DFT-r2SCAN gives the (110) facet of Ti2AlO5 (Cmcm, No. 63) an E_vac − E_F of 3.65 eV.
DFT-r2SCAN predicts that the (110) facet of o-Fe3B has an E_vac − E_F of 4.61 eV.
DFT-PBEsol gives Ir3Ni2Sr (P6/mmm, No. 191) a net spin moment of 0.00 μB per atom.
DFT-HSE06 gives CdCu2SiSe3S (Cm, No. 8) a net spin moment of 0.00 μB per atom.
r2SCAN+rVV10 predicts that InGa2P3 (Imm2) has an atomic volume of 21.8 Å3/atom.
Ziman's formula (on r2SCAN's electron-phonon coupling, with PBEsol's spin-orbit correction) predicts that Au3Li (Pm-3m, No. 221) has a (1/ρ)(dρ/dT) of the phonon-limited resistivity at 300 K in r2SCAN with any SOC correction of 0.347 % per K.
DFT-r2SCAN gives AgLaCa2F8 (I4/mmm, No. 139) an atomic volume of 14.6 Å3/atom.
DFT-r2SCAN predicts that tetragonal GaAgS2 has an Allen–Dynes log-average phonon frequency (0.1 holes/atom, r2SCAN) of 12.1 meV.
In experiments on CaO (Fm-3m), the formation enthalpy is -151.9 kcal/mol (cubic). r2SCAN0 predicts that rock-salt CaO has a formation enthalpy of -3.21 eV atom⁻¹.
DFT-r2SCAN gives Ti5VC6 (C2/m) a ρ_ph(300 K) along the best-conducting direction (r2SCAN) of 20.52 micro-ohm cm.
derived from AMSET without the carriers' screening of phonons (r2SCAN's bands fitted to HSE06's, with spin-orbit coupling), and from the phonons' Boltzmann equation (r2SCAN+U) predicts that Ba2CuScO4 (P4/mmm) has a peak dimensionless figure of merit for electron carriers at 300 K with the calculated phonon thermal conductivity κ_ph of 0.0148.
DFT-HSE06 gives Cs2HfTe3 (C2/c) a calculated E_g (direct) of 1.71 eV.
DFT-r2SCAN predicts that Ga6Pt5Dy3 (Immm, No. 71) has a bulk elastic modulus of 137 GPa.
r2SCAN+U predicts that MoO(PO4) (Cc) has a bulk elastic modulus of 65 GPa.
r2SCAN+rVV10 predicts that In2CdGeP4 (I-42m, No. 121) has a rigidity modulus of 36 GPa and a Young's modulus (Y) of 93 GPa.
DFT-r2SCAN gives AlMoGe (P3212, No. 153) a net spin moment of 0.00 μB per atom.
DFT-HSE06 gives BiMg3Sb (P3m1, No. 156) a calculated E_gap of 0.39 eV.
DFT-r2SCAN gives GaMoGe (P3212, No. 153) an atomic volume of 15.0 Å3/atom.
G0W0 with the Bethe-Salpeter equation (from r2SCAN) predicts that Rb3Se5 (P1, No. 1) has a calculated optical energy gap from BSE on top of G0W0 of 1.34 eV, a lowest direct excitonic transition energy from G₀W₀ and the Bethe–Salpeter equation of 1.37 eV and a calculated exciton binding energy E_b accounted for in the optical band gap of 0.33 eV.
r2SCAN+U gives Tb3CuO6 (P-1) a density of 8.12 g/cm3 and a formation energy with respect to competing phases of 29 meV atom⁻¹.
DFT-r2SCAN predicts that La2PtO4 (Cmce) has a formation enthalpy of -2.81 eV atom⁻¹.
DFT-r2SCAN predicts that GdS2 (P21/c, No. 14) has a largest atom-resolved magnetic moment of 6.98 μ_B, a net magnetization of 0.00 T and a FM stabilisation energy against the most favourable competing order of -3 meV per magnetic atom.
r2SCAN+rVV10 gives the (10-2) facet of HfTl2SeS2 (P21/m, No. 11) a surface energy of 0.29 J m-2.
r2SCAN+DMFT at 600 K with a fixed double counting, paramagnetic, with an assumed rate for phonons predicts that Fe13Si3 (Pm-3m) has a DMFT-calculated dc resistivity in the PM phase at 600 K of 152 micro-ohm cm and a thermopower S (DMFT, PM phase, 600 K) of -16 μV K⁻¹.